HSE06 on r²SCAN geometries predicts that tin-doped R3m InGaZnO4 with a dopant concentration of 1.4×10²¹ cm⁻³ (11.1% of the indium sites) (crystal with Ga and Zn in separate layers, periodic array of neutral dopants, at the undoped r2SCAN lattice, no spin-orbit coupling) (remark: not checked against measurements) has a Fermi level above the conduction band edge (undoped host with as many electrons in rigid bands) of 1.329 eV and a density of states at the Fermi level (undoped host with as many electrons in rigid bands) of 2e+21 per eV per cm³.
transition-state theory on HSE06-D3(BJ)//r²SCAN+rVV10 gives tris(dimethylamino)silane adsorbed on a full inhibitor layer of (dimethylamino)trimethylsilane (bound by SiMe3(NMe2) + H* → SiC3H9* + C2H7N; 2.8 per nm²), less one molecule per cell, on amorphous SiO2 with 4.1 OH per nm² (1.45 nm² cell) (remark: not checked against measurements; one patch of a glass that a learned potential made; the slab has a lower form; with estimated vibrations) a Arrhenius activation energy of molecular desorption (250 °C) of 0.65 eV, a log10 of the rate constant of molecular desorption in s⁻¹ (150 °C) of 10.6, a log10 of the rate constant of molecular desorption in s⁻¹ (250 °C) of 12.1 and a log10 of the rate constant of molecular desorption in s⁻¹ (350 °C) of 13.1.
DFT (PBEsol) gives the Al-terminated θ-CuAl2(110) / 1 atomic plane of rock-salt TiN(001) / Al-terminated θ-CuAl2(110) junction (listed from the bottom up, matched at 5:12:5 surface cells, strained by up to 2.8%, each crystal's close-packed rows turned from the last one's by 16° then 16°) (remark: the same calculation in r2SCAN missed its lab check; an idealized interface) a work of adhesion (between the TiN and the upper CuAl2) of 1.49 J/m².
ωB97M-V without VV10//ωB97X-D3(BJ) gives gaseous MoO2(OMe)2 (name: dimethoxodioxomolybdenum) a dipole moment of 3.24 D.